Simulation summary

Calculations on H at an interstitial site in low-density amorphous InGaZnO$_4$, ρ = 5.53 g cm⁻³ (sample #3 (168 atoms), Fermi level at the CBM, relative to ½H$_2$) with HISS (remark: a learned potential made the glass; the activation energy is too high, to judge by measurements; the highest saddle's energy is only estimated) yield a lowest formation energy plus long-range migration barrier (charge +1) of 0.77 eV.
With HISS, we obtain for O-site vacancy in 1:2 In:Ga amorphous oxide (cation atomic ratio) (sample #3 (180 atoms), Fermi level at the CBM, relative to ½O$_2$) (remark: a learned potential made the glass; not checked against measurements; the highest saddle's energy is only estimated) a lowest formation energy plus long-range migration barrier (charge +2) of 4.65 eV.